First-principles data

Crystal, Symmetry, Functional, Calculated bandgap energy [eV]
tetragonal Cu₄Ac₄O₄SeS₃, "I4mm, no. 107", hybrid DFT (HSE06), 2.70
triclinic NiPt₂Ir₃, "P1̄, no. 2", hybrid DFT (HSE06), 0.00